Computed values

crystal	space group	method	E_form [eV per atom]	expt.
cubic TiHfBa2O6	No. 225	DFT (r2SCAN)	-3.53	-
tetragonal CuCsICl2	No. 140	r²SCAN+rVV10	-1.24	-
trigonal Ge2Br	No. 164	vdW-DF-cx	-0.22	-
Y3Sc3RuTe2	P-62m	DFT-PBE	-0.80	-
hexagonal Rh3TlTe2	No. 191	DFT (r2SCAN)	-0.10	-
Ac3O4Br	Cm	DFT (r2SCAN)	-3.41	-
hexagonal BiPdBa	No. 187	DFT (r2SCAN)	-0.85	-
orthorhombic PdCeGe	No. 62	DFT (r2SCAN)	-0.96	-
orthorhombic Ga8Tc3Pa3	No. 71	DFT (r2SCAN)	-0.42	-
rhombohedral tungsten trioxide	No. 146	DFT (r2SCAN)	-2.28	WO3 (monoclinic, P21/c): formation enthalpy -842.7 kJ/mol, or -2.184 eV/atom (298 K)
orthorhombic germanium telluride	No. 26	r²SCAN+rVV10	-0.04	GeTe (R3m): formation enthalpy -33.5 kJ/mol
BaGe2	P6/mmm	DFT (r2SCAN)	-0.54	-
monoclinic stannous sulfate	No. 5	r²SCAN+rVV10	-1.50	SnSO4 (Pnma): formation enthalpy -887 kJ/mol (298.15 K)
monoclinic AsPO4	No. 4	hybrid DFT (HSE06)	-1.79	-
rhombohedral Bi2SrPo4	No. 166	DFT (r2SCAN)	-0.58	-
TiH2	P63mc	DFT-PBE	-0.40	TiH2 (phase not stated): formation enthalpy -144.3 kJ/mol (298 K)
hexagonal PbGa2Rh3	No. 191	r²SCAN+rVV10	-0.44	-
SbSeCl	Pnma	r²SCAN+rVV10	-0.66	-
TbSc4S5	P63/mmc	DFT (r2SCAN)	-2.12	-
rhombohedral SnAs2Se4	No. 166	r²SCAN+rVV10	-0.17	-
rhombohedral SnIn4	No. 166	r²SCAN+rVV10	0.05	-
Ti3RhB4	Pmmm	DFT (r2SCAN)	-1.03	-
rhombohedral Al2Rh3Mg2	No. 166	DFT (r2SCAN)	-0.71	-
Pr2Sc2As2O3	I4/mmm	DFT (r2SCAN)	-2.70	-